Calculated properties

Compound; Symmetry; System; Theory; Remark; Result
monoclinic Pt1 S6 Sn3 Te2; #8; gallium on the tin site (GaSn) (next to 4 S and 2 Te), 1 in every 12 substituted; WC; doubtful: it includes the strain energy of another functional's geometry; energy of substitution -0.1 eV
Ta2N; P-31m; Br substituting for N (site 1 of 2), 1 in 9; TASK; -; near-Fermi-level density of states (DOS, window half-width ≈ 0.4 eV) 0.459 states/eV per atom
trigonal Ag1 Mn1 Se2; #164; -; r2SCAN; -; formation energy from the elements -0.5 eV/atom
tetragonal B2 Ca2 O7 Si1(100) surface; #113; 7.1 Å slab; r²SCAN+D4; -; γ_surf 1.0 J m-2
monoclinic Al2 Ga1 In3 N6(100) surface; #5; 5.0 Å slab; PBEsol; -; ionisation energy 5.1 eV
orthorhombic Al1 N1 Zr3; #63; titanium on the zirconium site (TiZr) (14-fold site), 1 in every 18 substituted; PBEsol; -; near-Fermi-level density of states (DOS, window half-width ≈ 0.4 eV) 0.632 states/eV per atom
tetragonal ordered Sr₀.₈Ca₀.₂S; #139; -; HSE06; -; calculated band gap 3.4 eV
tetragonal Ag1 Al2 Ti1; #119; -; HSEsol; -; near-Fermi-level density of states (DOS, window half-width ≈ 0.4 eV) 0.616 states/eV per atom
monoclinic Ag1 Cl3 Mg1; #11; neutral chlorine vacancy (VCl) (next to 3 Mg), 40-atom supercell; PBEsol; -; "mean radial displacement of the defect's first coordination shell (positive outward) 0.377 Å; largest displacement of a host atom 0.754 Å"
monoclinic Ba2 Pb1 Se4 Sr1; #10; neutral lead antisite on the selenium site (PbSe) (next to 3 Ba, 2 Pb and 1 Sr), vs. pure elements, 32 atoms/cell; SevenNet-0 (machine-learned potential); -; E_f 2.9 eV
rhombohedral Se2 Te1; #166; free-standing 2D crystal, 2-layer; HSE06+D3; doubtful: the reference from which the result counts may be unsound; ionisation energy 5.8 eV
ScCu4Al; F-43m; Ga substituting for Al, 1 in 4; PBEsol; -; near-Fermi-level density of states (DOS, window half-width ≈ 0.4 eV) 0.268 states/eV per atom
orthorhombic Ge1 La2 S5(100) surface; #55; 11.6 Å slab; r²SCAN+rVV10; -; calculated band gap 0.0 eV
cubic Cr3 W1(110) surface; #225; 8.2 Å slab; r2SCAN; -; near-Fermi-level density of states (DOS, window half-width ≈ 0.2 eV) 0.958 states/eV per atom
rhombohedral Au6 Ba2 Pd1 Si1(112̄0) surface; #166; 9.9 Å slab; PBEsol; -; γ_surf 0.7 J m-2
tetragonal In2 Sb1 Ti5(100) surface; #139; 8.3 Å slab; WC; -; calculated band gap 0.0 eV
PrNi2; Fd-3m; neutral Ni vacancy, 24-atom cell; PBEsol; -; "total spin magnetic moment of the cell 16.36 μ_B; largest atomic spin magnetic moment 1.900 μ_B"
cubic ordered Ba₀.₂₅Sr₀.₇₅Po; #221; -; PBEsol+D3; -; calculated band gap 1.7 eV
orthorhombic Al2 In1 N1 P2; #44; -; HSE06; -; "calculated widest band gap in the vicinity of the Fermi level 1.718 eV; calculated energy of the lowest unoccupied state relative to the highest occupied state 1.718 eV"
BaSr2AlO4F; I4/mcm; Y substituting for Sr, 1 in 8; HSE06; -; energy of substitution 1.5 eV
Hf3ZrMn2; P4/mmm; -; MS-B86bl; -; near-Fermi-level density of states (DOS, window half-width ≈ 0.4 eV) 1.173 states/eV per atom
rhombohedral Co1 Fe3 Si4; #146; neutral silicon antisite on the cobalt site (SiCo), 32-atom supercell; PBEsol; -; "near-Fermi-level density of states (DOS, window half-width ≈ 0.4 eV) 0.634 states/eV per atom; spin polarization near EF -8.65 %; total spin magnetic moment of the cell 5.321 μ_B; largest atomic spin magnetic moment 0.621 μ_B"
cubic MgO₂; -; indium on the magnesium site (InMg), doped with 25% indium; r2SCAN; -; "total spin magnetic moment of the cell 1 μ_B; largest atomic spin magnetic moment 0.479 μ_B"
tetragonal Al1 Ge1 Ta4; #97; arsenic on the germanium site (AsGe), 1 in every 4 substituted; r2SCAN; -; "a-axis lattice constant 6.278 Å; length of lattice vector c 5.122 Å; mean distance between the dopant and its 10 nearest neighbours 2.665 Å; ΔV_atom/V_atom -0.112 %"
rhombohedral ordered AlAs₀.₄Sb₀.₆; #160; -; HSE06; -; calculated direct gap Eg,dir 1.278 eV
monoclinic As1 Cu1 Fr1(010) surface; #12; 6.2 Å slab; PBEsol; -; γ_surf 0.5 J m-2
Ag2In; Pnma; (010) surface, 8.4 Å film; r2SCAN; -; "mean distance to the closest neighbouring atom 2.907 Å; slab thickness d between the centres of the outermost atoms 6.873 Å; minimum interatomic distance 2.896 Å"
trigonal Mo1 Nb2 Se8 W1; #156; chromium on the niobium site (CrNb) (site 1 of 2), 1 in every 8 substituted; r2SCAN; -; "near-Fermi-level density of states (DOS, window half-width ≈ 0.4 eV) 0.199 states/eV per atom; spin polarization near EF -34.89 %; total spin magnetic moment of the cell 6.261 μ_B; largest atomic spin magnetic moment 2.585 μ_B"
monoclinic F6 Lu1 Rb3; #12; bromine on the fluorine site (BrF) (3-fold site), 1 in every 18 substituted; TM; doubtful: it includes the strain energy of another functional's geometry; energy of substitution 2.2 eV
WPt2; Immm; -; r²SCAN+SOC; -; near-Fermi-level density of states (DOS, window half-width ≈ 0.4 eV) 0.501 states/eV per atom
rhombohedral Cu1 Mn1 Zn3 Zr1; #160; -; HSEsol; doubtful: it includes the strain energy of another functional's geometry; enthalpy of mixing ΔH_mix from the F4̄3m end members ZrMnZn₄ and ZrMnCu₄ -28.27 meV atom⁻¹
tetragonal ordered CdSe₀.₂Te₀.₈; #119; neutral cadmium interstitial (Cdᵢ), vs. pure elements, 30 atoms/cell; HSE06; doubtful: it includes the strain energy of another functional's geometry; E_f 2.2 eV